DFT results

At the r²SCAN, of the electrons alone, at long wavelengths level, BaBO2(OH) (space group P21/c) shows a refractive index of 1.726 and an optical birefringence of 0.132. At the r2SCAN level, rhombohedral Ca2ScNbO6 (calcium scandium niobium oxide) (space group R3) shows a maximum thickness-mode coupling k_t² for longitudinal bulk acoustic waves of 14.4 %, a d_33,max of 18.0 pC/N, a maximum longitudinal piezoelectric stress coefficient of 2.87 C m⁻², a highest e31,f of a substrate-clamped film of 1.14 C m⁻², a highest longitudinal piezoelectric g constant of 59.3 mV m/N and a max. harvester FoM e31,f²/ε of 4.5 GPa. At the PBE level, orthorhombic KCuZrS3 (potassium copper zirconium sulfide) (space group Cmcm) shows a ΔH_f of -1.29 eV per atom. At the r2SCAN level, tetragonal CaFeO2 (calcium iron oxide) (space group P-421m) shows a ΔH_f of -2.28 eV per atom. At the self-consistent phonons (a learned potential corrected by r²SCAN, on DFT's structure as the potential relaxed it when warm) level, cubic BaAgH3 (barium silver hydride) (space group Pm-3m) (temperature: 300) shows a lowest static phonon frequency in the supercell at 300 K (SCPH, r2SCAN-corrected potential) of -35 cm-1, a lowest static phonon frequency among unit-cell-doubling modes at 300 K from SCPH using an r²SCAN-corrected interatomic potential of -35 cm-1, a static-limit frequency of the softest q = 0 optical phonon at 300 K from SCPH with a machine-learned force field corrected to r²SCAN of 75 cm-1 and a degree of anharmonicity at 300 K (SCPH, machine-learned potential corrected to r2SCAN) of 0.53. At the the Bethe-Salpeter equation for an X-ray absorption spectrum (on r²SCAN's bands) level, rhombohedral LiHCl2 (space group R-3m) shows a σ_abs at the first Li K-edge XAS peak (BSE) of 18.04 Mb. According to r²SCAN+rVV10, orthorhombic Ta7B4C4 (space group Immm) has a cell volume per atom of 10.7 Å^3/atom. According to r²SCAN+rVV10, triclinic AlZn2TeCl5 (space group P1) has a magnetic moment per atom of 0.00 Bohr magnetons per atom. At the HSE06 level, defect chalcopyrite Ga2ZnS4 (space group I-4) shows a magnetic moment per atom of 0.00 Bohr magnetons per atom. At the DD-r²SCANH with spin-orbit coupling level, orthorhombic SnP2Se6 (space group Fdd2) shows a calculated band gap of 2.04 eV. According to r2SCAN, rhombohedral SnTh2Po (space group R-3m) has a cell volume per atom of 34.0 Å^3/atom. At the r2SCAN level, AlMnCu2 Heusler alloy shows a ΔH_f of -0.23 eV per atom.